elementary step H2O* → OH* + H* on Ir(111) precovered with 1.9 cyclopentadienyl groups per nm², 1.61 nm² cell / harmonic transition-state theory on RPBE//rev-vdW-DF2 (remark: the layer rearranges into a lower form than its reference; the layer has a lower arrangement that the search missed; counts from the reactant's rearranged layer; the top may be too high, as its layer is in a higher form than the reactant's) / lg(k_fwd/s⁻¹) at 200 °C 5.8 / lg(k_fwd/s⁻¹) at 300 °C 6.8 / lg(k_fwd/s⁻¹) at 400 °C 7.6
dissociation of adsorbed N2O into adsorbed NO and N on C6H6-precovered Mo(110) (1.7 C6H6 per nm²), 1.75 nm² cell / harmonic transition-state theory on r²SCAN+rVV10//rev-vdW-DF2 (remark: the same calculation in rev-vdW-DF2 missed its lab check on clean surfaces' barriers; an adsorbed state may be short-lived; it may split as it lands; the barrier may be too high, as the path starts above the reactants' lowest state; the layer rearranges into a higher form than its reference, and a lower one may exist; a lower path, on which other bonds change too, may exist) / lg(k_fwd/s⁻¹) at 200 °C 4.6 / lg(k_fwd/s⁻¹) at 300 °C 6.1 / lg(k_fwd/s⁻¹) at 400 °C 7.2
the reaction Ru(CH2CHCHCH2)(PhEt)* + O* → Ru(CH2CHCHCH)(PhEt)* + OH* on Ru(0001) precovered with 7.5 O per nm², 1.59 nm² cell, PhEt: ethylbenzene / harmonic transition-state theory on rev-vdW-DF2 (remark: this method missed its lab check on clean surfaces' barriers; an adsorbate's ring lies on the surface, and has nearly left its metal; an adsorbed state may be short-lived; the barrier may be far too high, as the path may not begin at the reactant's lowest pose; may be too fast, as any rise to the separated fragments isn't counted) / 200 °C forward rate constant per site at unit coverages, log10(k/s⁻¹) -5.7 / 300 °C forward rate constant per site at unit coverages, log10(k/s⁻¹) -2.4 / 400 °C forward rate constant per site at unit coverages, log10(k/s⁻¹) -0.1
reaction Rh(MeCp)(chd)* → Rh(MeCp)* + chd* on Rh(211) precovered with 11.2 H per nm², 1.78 nm² cell, chd: 1,3-cyclohexadiene / harmonic transition-state theory on rev-vdW-DF2 (remark: this method missed its lab check on clean surfaces' barriers; an adsorbate's ring lies on the surface, and has nearly left its metal; DFT didn't follow the whole path; an earlier saddle may be higher; may be too fast, as any rise to the separated fragments isn't counted) / lg(k_fwd/s⁻¹) at 200 °C 4.0 / lg(k_fwd/s⁻¹) at 300 °C 5.5 / lg(k_fwd/s⁻¹) at 400 °C 6.5